Computed values

Task: estimate the PBEsol ΔSCF on r2SCAN+rVV10 geometries result for a surface Hf atom (bonded to 6 O, and to N of the adsorbate; 1.6 Å below the adsorbate-free surface's top heavy atom) beside the adsorbed product of the step (O)2Hf(NMe2)2* + H2O → (O)2Hf(NMe2)(OH)* + HNMe2 (earlier: Hf(NMe2)4 binds at O-H and loses NMe2 as HNMe2, then the grafted group loses NMe2 as HNMe2 to another O-H) on hydroxylated monoclinic HfO2(-111) surface (2.3 terminal OH/nm², 2.3 bridging OH/nm²) (areal coverage of 0.76 per square nanometer) (remark: its lab check passed, but had no case like this; its calibration, in a metal, may not carry over; the product may have lower forms; less sure for a transition metal in a compound).
Answer: core-level Hf 4f7/2 binding energy (from the vacuum level of the adsorbate-free surface, calibrated to one measured line) 21.05 eV